Formula & Symmetry & Case & Functional & Mean distance to the nearest neighbour [Å] & Distance between the film's outermost nuclei [Å] & Shortest distance between two atoms [Å] \\
\hline
tetragonal Zr-Al compound Zr4Al & I4/m & (110) slab, film 19.8 angstroms in thickness & DFT (r2SCAN) & 3.022 & 18.64 & 2.953 \\